Calculated properties

Within r²SCAN with a full core hole, an O atom (neighbours Ga at 1.80 Å (which has 4 O), Ga at 1.82 Å (4 O), In at 2.20 Å (6 O); 2.54 Å from the defect) at an O vacancy (charge +2; the missing O was bonded to 1 In and 2 Ga; nearest metals Ga at 2.6 Å, In at 2.7 Å, In at 2.9 Å, Ga at 2.9 Å and Ga at 3.5 Å) in amorphous indium gallium oxide with an atomic In:Ga ratio of 2:1 (1 eV broadening, energy scale calibrated to ZnO's measured peak) (remark: such values missed their lab check; a learned potential made the glass; includes a lasting rearrangement of the glass) is found to have an O K-edge absorption onset at a cross section of 0.25 Mb of 532.36 eV, a normalized first moment of the O K-edge XAS spectrum over 528–548 eV of 538.79 eV, an O K-edge NEXAFS peak position (1st of 3) of 535.1 eV, an energy of the 2nd of 3 maxima in the oxygen K-edge X-ray absorption spectrum of 537.4 eV and an O K-edge XAS peak energy E$_{peak}$ (3rd of 3) of 539.1 eV.

Within r²SCAN with half a core hole, an O atom (neighbours Ga at 1.85 Å (which has 5 O), Ga at 1.85 Å (4 O), Zn at 2.08 Å (4 O)) in low-density a-InGaZnO$_4$ model with ρ = 4.75 g·cm⁻³ (defect-free, quenched sample 6, 1 eV broadening, energy scale calibrated to ZnO's measured peak) (remark: such values missed their lab check; a learned potential made the glass) is found to have an O K-edge absorption onset at a cross section of 0.25 Mb of 532.50 eV, a normalized first moment of the O K-edge XAS spectrum over 528–548 eV of 539.16 eV, an O K-edge NEXAFS peak position (1st of 3) of 535.2 eV, an energy of the 2nd of 3 maxima in the oxygen K-edge X-ray absorption spectrum of 539.2 eV and an O K-edge XAS peak energy E$_{peak}$ (3rd of 3) of 545.6 eV.

An O atom (of a hydroxyl; neighbours Zn at 1.99 Å (which has 4 O), In at 2.30 Å (6 O), In at 2.46 Å (6 O); H at 0.983 Å; 0.98 Å from the defect) at interstitial H (charge +1; as a hydroxyl; nearest metals Zn at 2.4 Å, Zn at 2.6 Å, In at 2.7 Å, In at 2.9 Å and In at 2.9 Å) in amorphous In-Zn oxide (In:Zn = 2:1) (1 eV broadening, energy scale calibrated to ZnO's measured peak) was studied in r²SCAN with half a core hole (remark: such values missed their lab check; a learned potential made the glass), where its O K-edge absorption onset at a cross section of 0.25 Mb equals 533.09 eV, its normalized first moment of the O K-edge XAS spectrum over 528–548 eV equals 539.84 eV, its O K-edge NEXAFS peak position (1st of 2) equals 535.1 eV and its energy of the 2nd of 2 maxima in the oxygen K-edge X-ray absorption spectrum equals 539.0 eV.

Within r²SCAN with a full core hole, an O atom (neighbours In at 2.10 Å (which has 5 O), In at 2.17 Å (6 O), In at 2.24 Å (6 O), In at 2.26 Å (6 O)) in amorphous indium zinc oxide with an atomic In:Zn ratio of 5:1 (defect-free, quenched sample 4, 1 eV broadening, energy scale calibrated to ZnO's measured peak) (remark: such values missed their lab check; a learned potential made the glass) is found to have an O K-edge absorption onset at a cross section of 0.25 Mb of 531.49 eV, a normalized first moment of the O K-edge XAS spectrum over 528–548 eV of 538.22 eV, an O K-edge NEXAFS peak position (1st of 4) of 533.4 eV, an energy of the 2nd of 4 maxima in the oxygen K-edge X-ray absorption spectrum of 536.2 eV, an O K-edge XAS peak energy E$_{peak}$ (3rd of 4) of 538.7 eV and an energy of the 4th of 4 peaks in the oxygen K-edge X-ray absorption spectrum of 541.5 eV.

Within r²SCAN with half a core hole, an O atom (neighbours Ga at 1.91 Å (which has 4 O), Ga at 1.95 Å (4 O), In at 2.15 Å (5 O); 1.7 Å from the defect) at an O vacancy (charge +2; the missing O was bonded to 1 In and 2 Ga; nearest metals Ga at 1.8 Å, In at 2.1 Å, Ga at 2.6 Å, Ga at 3.2 Å and In at 3.3 Å) in amorphous In-Ga oxide (In:Ga = 1:2) (1 eV broadening, energy scale calibrated to ZnO's measured peak) (remark: such values missed their lab check; a learned potential made the glass; includes a lasting rearrangement of the glass) is found to have an O K-edge absorption onset at a cross section of 0.25 Mb of 532.10 eV, a normalized first moment of the O K-edge XAS spectrum over 528–548 eV of 538.73 eV, an O K-edge NEXAFS peak position (1st of 3) of 534.5 eV, an energy of the 2nd of 3 maxima in the oxygen K-edge X-ray absorption spectrum of 537.8 eV and an O K-edge XAS peak energy E$_{peak}$ (3rd of 3) of 542.7 eV.

An O atom (neighbours Ga at 1.80 Å (which has 5 O), In at 2.03 Å (6 O), In at 2.11 Å (6 O); 3.92 Å from the defect) at an O vacancy (charge 0; the missing O was bonded to 1 In, 1 Ga and 2 Zn; nearest metals Ga at 1.3 Å, Zn at 1.8 Å, Zn at 1.9 Å, In at 2.4 Å and In at 3.3 Å) in amorphous In-Ga-Zn oxide (In:Ga:Zn = 2:3:1) (1 eV broadening, energy scale calibrated to ZnO's measured peak) was studied in LAK with a full core hole on r²SCAN geometries (remark: such values missed their lab check; a learned potential made the glass), where its O K-edge absorption onset at a cross section of 0.25 Mb equals 532.26 eV, its normalized first moment of the O K-edge XAS spectrum over 528–548 eV equals 538.87 eV, its O K-edge NEXAFS peak position (1st of 2) equals 537.9 eV and its energy of the 2nd of 2 maxima in the oxygen K-edge X-ray absorption spectrum equals 545.5 eV.

An O atom (neighbours Ga at 1.85 Å (which has 4 O), Ga at 1.88 Å (4 O), Ga at 1.89 Å (5 O); 3.83 Å from the defect) at an O vacancy (charge +2; the missing O was bonded to 1 In and 2 Ga; nearest metals Ga at 2.1 Å, In at 2.1 Å, Ga at 2.6 Å, Ga at 3.0 Å and In at 3.5 Å) in a-InGaZnO (In:Ga:Zn = 1:4:1) (1 eV broadening, energy scale calibrated to ZnO's measured peak) was studied in r²SCAN with a full core hole (remark: such values missed their lab check; a learned potential made the glass), where its O K-edge absorption onset at a cross section of 0.25 Mb equals 533.05 eV, its normalized first moment of the O K-edge XAS spectrum over 528–548 eV equals 539.07 eV, its O K-edge NEXAFS peak position (1st of 3) equals 535.1 eV, its energy of the 2nd of 3 maxima in the oxygen K-edge X-ray absorption spectrum equals 538.6 eV and its O K-edge XAS peak energy E$_{peak}$ (3rd of 3) equals 543.3 eV.

An O atom (neighbours Ga at 1.81 Å (which has 4 O), Zn at 1.95 Å (4 O), In at 2.19 Å (6 O)) in amorphous In-Ga-Zn oxide (In:Ga:Zn = 1:2:1) (defect-free, quenched sample 7, 1 eV broadening, energy scale calibrated to ZnO's measured peak) was studied in r²SCAN with a full core hole (remark: such values missed their lab check; a learned potential made the glass), where its O K-edge absorption onset at a cross section of 0.25 Mb equals 532.14 eV, its normalized first moment of the O K-edge XAS spectrum over 528–548 eV equals 538.35 eV, its O K-edge NEXAFS peak position (1st of 3) equals 533.9 eV, its energy of the 2nd of 3 maxima in the oxygen K-edge X-ray absorption spectrum equals 537.6 eV and its O K-edge XAS peak energy E$_{peak}$ (3rd of 3) equals 545.0 eV.

An O atom (of a hydroxyl; neighbours Ga at 1.90 Å (which has 4 O), Zn at 2.08 Å (4 O), Zn at 2.26 Å (5 O); H at 1.012 Å; 1.01 Å from the defect) at interstitial H (charge +1; as a hydroxyl; nearest metals Ga at 2.4 Å, Zn at 2.4 Å, Zn at 2.5 Å, Ga at 2.6 Å and Zn at 2.7 Å) in amorphous gallium zinc oxide with an atomic Ga:Zn ratio of 1:5 (1 eV broadening, energy scale calibrated to ZnO's measured peak) was studied in r²SCAN with a full core hole (remark: such values missed their lab check; a learned potential made the glass), where its O K-edge absorption onset at a cross section of 0.25 Mb equals 533.99 eV, its normalized first moment of the O K-edge XAS spectrum over 528–548 eV equals 539.59 eV, its O K-edge NEXAFS peak position (1st of 2) equals 537.8 eV and its energy of the 2nd of 2 maxima in the oxygen K-edge X-ray absorption spectrum equals 539.8 eV.

An O atom (neighbours Ga at 1.88 Å (which has 4 O), Zn at 1.93 Å (4 O), Ga at 1.96 Å (5 O)) in amorphous gallium zinc oxide with an atomic Ga:Zn ratio of 1:1 (defect-free, quenched sample 1, 1 eV broadening, energy scale calibrated to ZnO's measured peak) was studied in LAK with a full core hole on r²SCAN geometries (remark: such values missed their lab check; a learned potential made the glass), where its O K-edge absorption onset at a cross section of 0.25 Mb equals 532.20 eV, its normalized first moment of the O K-edge XAS spectrum over 528–548 eV equals 538.70 eV, its O K-edge NEXAFS peak position (1st of 4) equals 533.9 eV, its energy of the 2nd of 4 maxima in the oxygen K-edge X-ray absorption spectrum equals 535.8 eV, its O K-edge XAS peak energy E$_{peak}$ (3rd of 4) equals 540.6 eV and its energy of the 4th of 4 peaks in the oxygen K-edge X-ray absorption spectrum equals 546.7 eV.

An O atom (neighbours Zn at 1.93 Å (which has 4 O), Zn at 1.96 Å (4 O), Zn at 2.00 Å (4 O), In at 2.29 Å (5 O); 2.48 Å from the defect) at an O vacancy (charge +2; the missing O was bonded to 1 In, 1 Ga and 2 Zn; nearest metals Zn at 2.1 Å, Zn at 2.1 Å, In at 2.4 Å, Ga at 2.6 Å and In at 3.0 Å) in a-InGaZnO (In:Ga:Zn = 2:1:3) (1 eV broadening, energy scale calibrated to ZnO's measured peak) was studied in LAK with a full core hole on r²SCAN geometries (remark: such values missed their lab check; a learned potential made the glass), where its O K-edge absorption onset at a cross section of 0.25 Mb equals 531.78 eV, its normalized first moment of the O K-edge XAS spectrum over 528–548 eV equals 538.60 eV, its O K-edge NEXAFS peak position (1st of 2) equals 535.2 eV and its energy of the 2nd of 2 maxima in the oxygen K-edge X-ray absorption spectrum equals 540.6 eV.

An O atom (of a hydroxyl; neighbours Zn at 1.98 Å (which has 5 O), Ga at 2.11 Å (5 O), Ga at 2.18 Å (5 O); H at 0.969 Å; 0.97 Å from the defect) at interstitial H (charge +1; as a hydroxyl; nearest metals Ga at 2.4 Å, Zn at 2.4 Å, Ga at 2.6 Å, Ga at 3.1 Å and Ga at 3.2 Å) in amorphous gallium zinc oxide with an atomic Ga:Zn ratio of 5:1 (1 eV broadening, energy scale calibrated to ZnO's measured peak) was studied in r²SCAN with half a core hole (remark: such values missed their lab check; a learned potential made the glass), where its O K-edge absorption onset at a cross section of 0.25 Mb equals 534.14 eV, its normalized first moment of the O K-edge XAS spectrum over 528–548 eV equals 540.41 eV, its O K-edge NEXAFS peak position (1st of 2) equals 536.6 eV and its energy of the 2nd of 2 maxima in the oxygen K-edge X-ray absorption spectrum equals 542.7 eV.

Within r²SCAN with half a core hole, a random O atom in amorphous In-Ga-Zn oxide (In:Ga:Zn = 5:1:6) (defect-free) (remark: such values missed their lab check; a learned potential made the glass) is found to have a mean E$_{onset}$ at the O K edge (10 sites bonded to 3 In + 1 Zn, threshold 0.25 Mb, broadening 1 eV, calibrated to expt. ZnO peak) of 531.41 eV, a site-averaged O K-edge XANES onset energy (3 sites with 4 In nearest neighbors, 0.25 Mb cross-section criterion, 1 eV broadening, energy scale aligned with the measured ZnO peak) of 531.28 eV, a site-averaged O K-edge XANES onset energy (5 sites with 1 In, 1 Ga, and 2 Zn nearest neighbors, 0.25 Mb cross-section criterion, 1 eV broadening, energy scale aligned with the measured ZnO peak) of 532.13 eV, a mean E$_{onset}$ at the O K edge (3 sites bonded to 1 In + 2 Zn, threshold 0.25 Mb, broadening 1 eV, calibrated to expt. ZnO peak) of 531.37 eV, a mean E$_{onset}$ at the O K edge (7 sites bonded to 1 In + 3 Zn, threshold 0.25 Mb, broadening 1 eV, calibrated to expt. ZnO peak) of 531.66 eV and a site-averaged O K-edge XANES onset energy (3 sites with 4 Zn nearest neighbors, 0.25 Mb cross-section criterion, 1 eV broadening, energy scale aligned with the measured ZnO peak) of 532.05 eV.

An O atom (of a hydroxyl; neighbours In at 2.14 Å (which has 5 O), In at 2.28 Å (5 O), In at 2.34 Å (6 O); H at 1.027 Å; 1.03 Å from the defect) at interstitial H (charge +1; as a hydroxyl; nearest metals In at 2.6 Å, In at 2.7 Å, In at 2.7 Å, In at 2.9 Å and In at 2.9 Å) in amorphous In$_2$O$_3$ (a-In$_2$O$_3$) (1 eV broadening, energy scale calibrated to ZnO's measured peak) was studied in LAK with a full core hole on r²SCAN geometries (remark: such values missed their lab check; a learned potential made the glass), where its O K-edge absorption onset at a cross section of 0.25 Mb equals 533.22 eV, its normalized first moment of the O K-edge XAS spectrum over 528–548 eV equals 539.36 eV, its O K-edge NEXAFS peak position (1st of 2) equals 534.8 eV and its energy of the 2nd of 2 maxima in the oxygen K-edge X-ray absorption spectrum equals 539.5 eV.

Within LAK with a full core hole on r²SCAN geometries, an O atom (neighbours Zn at 1.99 Å (which has 3 O), Zn at 2.01 Å (4 O), In at 2.14 Å (5 O), In at 2.19 Å (6 O); 3.48 Å from the defect) at an O vacancy (charge +2; the missing O was bonded to 2 In and 1 Zn; nearest metals In at 2.1 Å, Zn at 2.2 Å, In at 2.3 Å, Zn at 2.6 Å and Zn at 3.2 Å) in amorphous indium zinc oxide with an atomic In:Zn ratio of 1:2 (1 eV broadening, energy scale calibrated to ZnO's measured peak) (remark: such values missed their lab check; a learned potential made the glass) is found to have an O K-edge absorption onset at a cross section of 0.25 Mb of 531.31 eV, a normalized first moment of the O K-edge XAS spectrum over 528–548 eV of 538.44 eV, an O K-edge NEXAFS peak position (1st of 5) of 532.6 eV, an energy of the 2nd of 5 maxima in the oxygen K-edge X-ray absorption spectrum of 533.9 eV, an O K-edge XAS peak energy E$_{peak}$ (3rd of 5) of 536.9 eV and an energy of the 4th of 5 peaks in the oxygen K-edge X-ray absorption spectrum of 540.4 eV.

An O atom (neighbours Zn at 1.96 Å (which has 4 O), Zn at 2.00 Å (4 O), In at 2.13 Å (5 O), In at 2.19 Å (5 O)) in a-InGaZnO (In:Ga:Zn = 1:1:4) (defect-free, quenched sample 5, 1 eV broadening, energy scale calibrated to ZnO's measured peak) was studied in LAK with a full core hole on r²SCAN geometries (remark: such values missed their lab check; a learned potential made the glass), where its O K-edge absorption onset at a cross section of 0.25 Mb equals 531.73 eV, its normalized first moment of the O K-edge XAS spectrum over 528–548 eV equals 538.46 eV, its O K-edge NEXAFS peak position (1st of 3) equals 533.9 eV, its energy of the 2nd of 3 maxima in the oxygen K-edge X-ray absorption spectrum equals 538.3 eV and its O K-edge XAS peak energy E$_{peak}$ (3rd of 3) equals 545.8 eV.

Within r²SCAN with a full core hole, an O atom (of a hydroxyl; neighbours In at 2.09 Å (which has 5 O), In at 2.19 Å (6 O); H at 0.985 Å; 0.98 Å from the defect) at interstitial H (charge +1; as a hydroxyl; nearest metals In at 2.5 Å, In at 2.7 Å, In at 2.7 Å, In at 2.9 Å and Ga at 2.9 Å) in amorphous In-Ga-Zn oxide (In:Ga:Zn = 3:2:1) (1 eV broadening, energy scale calibrated to ZnO's measured peak) (remark: such values missed their lab check; a learned potential made the glass) is found to have an O K-edge absorption onset at a cross section of 0.25 Mb of 533.41 eV, a normalized first moment of the O K-edge XAS spectrum over 528–548 eV of 539.23 eV, an O K-edge NEXAFS peak position (1st of 2) of 539.0 eV and an energy of the 2nd of 2 maxima in the oxygen K-edge X-ray absorption spectrum of 545.6 eV.

An O atom (neighbours Ga at 1.83 Å (which has 4 O), Ga at 1.92 Å (4 O), Ga at 1.98 Å (5 O); 1.82 Å from the defect) at an O vacancy (charge +2; the missing O was bonded to 3 Ga; nearest metals Ga at 2.0 Å, Ga at 2.2 Å, Ga at 2.6 Å, Ga at 3.1 Å and Ga at 3.4 Å) in amorphous Ga$_2$O$_3$ (a-Ga$_2$O$_3$) (1 eV broadening, energy scale calibrated to ZnO's measured peak) was studied in r²SCAN with a full core hole (remark: such values missed their lab check; a learned potential made the glass), where its O K-edge absorption onset at a cross section of 0.25 Mb equals 532.60 eV, its normalized first moment of the O K-edge XAS spectrum over 528–548 eV equals 538.76 eV, its O K-edge NEXAFS peak position (1st of 3) equals 534.1 eV, its energy of the 2nd of 3 maxima in the oxygen K-edge X-ray absorption spectrum equals 538.9 eV and its O K-edge XAS peak energy E$_{peak}$ (3rd of 3) equals 545.8 eV.

An O atom (neighbours Zn at 1.84 Å (which has 4 O), Ga at 1.87 Å (4 O), In at 2.16 Å (6 O); 2.16 Å from the defect) at an O vacancy (charge +2; the missing O was bonded to 1 In, 1 Ga and 1 Zn; nearest metals In at 2.1 Å, Ga at 2.1 Å, Zn at 2.4 Å, In at 3.2 Å and Ga at 3.3 Å) in a-InGaZnO (In:Ga:Zn = 3:1:1) (1 eV broadening, energy scale calibrated to ZnO's measured peak) was studied in LAK with a full core hole on r²SCAN geometries (remark: such values missed their lab check; a learned potential made the glass), where its O K-edge absorption onset at a cross section of 0.25 Mb equals 531.72 eV, its normalized first moment of the O K-edge XAS spectrum over 528–548 eV equals 538.81 eV, its O K-edge NEXAFS peak position (1st of 3) equals 533.2 eV, its energy of the 2nd of 3 maxima in the oxygen K-edge X-ray absorption spectrum equals 536.6 eV and its O K-edge XAS peak energy E$_{peak}$ (3rd of 3) equals 544.0 eV.

An O atom (of a hydroxyl; neighbours Ga at 2.08 Å (which has 6 O), In at 2.14 Å (5 O), Ga at 2.16 Å (5 O); H at 0.992 Å; 0.99 Å from the defect) at interstitial H (charge +1; as a hydroxyl; nearest metals In at 2.6 Å, Ga at 2.6 Å, Ga at 2.7 Å, In at 2.9 Å and In at 2.9 Å) in amorphous indium gallium oxide with an atomic In:Ga ratio of 3:1 (1 eV broadening, energy scale calibrated to ZnO's measured peak) was studied in r²SCAN with half a core hole (remark: such values missed their lab check; a learned potential made the glass), where its O K-edge absorption onset at a cross section of 0.25 Mb equals 533.94 eV, its normalized first moment of the O K-edge XAS spectrum over 528–548 eV equals 540.20 eV, its O K-edge NEXAFS peak position (1st of 4) equals 536.3 eV, its energy of the 2nd of 4 maxima in the oxygen K-edge X-ray absorption spectrum equals 538.5 eV, its O K-edge XAS peak energy E$_{peak}$ (3rd of 4) equals 540.3 eV and its energy of the 4th of 4 peaks in the oxygen K-edge X-ray absorption spectrum equals 544.2 eV.

Within r²SCAN with half a core hole, an O atom (neighbours Zn at 1.92 Å (which has 3 O), Ga at 2.10 Å (5 O), In at 2.10 Å (5 O), In at 2.58 Å (6 O); 3.3 Å from the defect) at an O vacancy (charge 0; the missing O was bonded to 1 In, 1 Ga and 1 Zn; nearest metals Ga at 1.5 Å, In at 1.7 Å, Zn at 2.3 Å, In at 3.2 Å and Zn at 3.4 Å) in amorphous In-Ga-Zn oxide (In:Ga:Zn = 4:2:3) (1 eV broadening, energy scale calibrated to ZnO's measured peak) (remark: such values missed their lab check; a learned potential made the glass) is found to have an O K-edge absorption onset at a cross section of 0.25 Mb of 531.39 eV, a normalized first moment of the O K-edge XAS spectrum over 528–548 eV of 538.30 eV, an O K-edge NEXAFS peak position (1st of 4) of 533.1 eV, an energy of the 2nd of 4 maxima in the oxygen K-edge X-ray absorption spectrum of 536.1 eV, an O K-edge XAS peak energy E$_{peak}$ (3rd of 4) of 540.2 eV and an energy of the 4th of 4 peaks in the oxygen K-edge X-ray absorption spectrum of 546.9 eV.

Within r²SCAN with a full core hole, an O atom (neighbours Ga at 1.86 Å (which has 4 O), Zn at 2.06 Å (4 O), In at 2.12 Å (6 O), In at 2.23 Å (6 O)) in amorphous In-Ga-Zn oxide (In:Ga:Zn = 1:1:2) (defect-free, quenched sample 5, 1 eV broadening, energy scale calibrated to ZnO's measured peak) (remark: such values missed their lab check; a learned potential made the glass) is found to have an O K-edge absorption onset at a cross section of 0.25 Mb of 532.62 eV, a normalized first moment of the O K-edge XAS spectrum over 528–548 eV of 538.50 eV, an O K-edge NEXAFS peak position (1st of 2) of 534.8 eV and an energy of the 2nd of 2 maxima in the oxygen K-edge X-ray absorption spectrum of 538.6 eV.

Within LAK with a full core hole on r²SCAN geometries, an O atom (neighbours Ga at 1.85 Å (which has 4 O), Ga at 1.87 Å (3 O), Zn at 2.17 Å (6 O); 2.92 Å from the defect) at an O vacancy (charge 0; the missing O was bonded to 2 Ga and 1 Zn; nearest metals Ga at 1.5 Å, Ga at 1.7 Å, Zn at 2.2 Å, Ga at 3.2 Å and Ga at 3.3 Å) in amorphous Ga-Zn oxide (Ga:Zn = 2:1) (1 eV broadening, energy scale calibrated to ZnO's measured peak) (remark: such values missed their lab check; a learned potential made the glass) is found to have an O K-edge absorption onset at a cross section of 0.25 Mb of 531.53 eV, a normalized first moment of the O K-edge XAS spectrum over 528–548 eV of 538.80 eV, an O K-edge NEXAFS peak position (1st of 2) of 536.1 eV and an energy of the 2nd of 2 maxima in the oxygen K-edge X-ray absorption spectrum of 542.0 eV.

An O atom (neighbours Zn at 1.99 Å (which has 3 O), In at 2.13 Å (5 O), In at 2.25 Å (6 O), In at 2.41 Å (5 O); 2.51 Å from the defect) at an O vacancy (charge 0; the missing O was bonded to 2 In and 2 Zn; nearest metals Zn at 1.6 Å, Zn at 1.7 Å, In at 2.0 Å, In at 2.3 Å and Ga at 3.3 Å) in a-InGaZnO (In:Ga:Zn = 5:1:3) (1 eV broadening, energy scale calibrated to ZnO's measured peak) was studied in r²SCAN with half a core hole (remark: such values missed their lab check; a learned potential made the glass; the structure isn't a minimum in HSE06), where its O K-edge absorption onset at a cross section of 0.25 Mb equals 530.35 eV, its normalized first moment of the O K-edge XAS spectrum over 528–548 eV equals 538.16 eV, its O K-edge NEXAFS peak position (1st of 2) equals 532.8 eV and its energy of the 2nd of 2 maxima in the oxygen K-edge X-ray absorption spectrum equals 538.7 eV.